Calculated properties

## zero-bias junction of FE HfO2(001) (Pca2_1) with O-terminated RuO2(100) on both sides, 8 cation planes thick, rutile RuO2 strained to fit the film, abrupt single-domain model, polarization counted from cubic fluorite
LDA on r2SCAN+rVV10 geometries results
remark: not checked against measurements; an electrode reconstructed; sensitive to spin
out-of-plane electric field E_film (negative if opposed to the polarization P): -8.8 MV/cm

## beta-Ga2O3 (space group C2/m), Pt on Ga's site, on the Ga site with 6 O neighbours at a mean 2.00 Å, net spin 0 μB at charge +1 and 1 μB at charge 0
HISS results
remark: this method missed its lab check
donor level (+/0) above Ev: 4.06 eV
donor ionization energy (+/0): 1.33 eV

## gas-phase dissociative ionization e⁻ + Hf(tBu)(OMe)3 → Hf(tBu)(OMe)2 + OCH3⁺ (rearranged) + 2 e⁻
PBE0-D3(BJ)//ωB97X-D3(BJ) results
remark: not checked against measurements
minimum energy thermochemically required for the reaction at 0 K: 12.50 eV

## the gas-phase dissociation BCl2(NH2) → BCl2 + NH2
ωB97M-V//ωB97X-D3(BJ) results
remark: not checked against measurements
energy required to break the bond at T = 0 K: 5.87 eV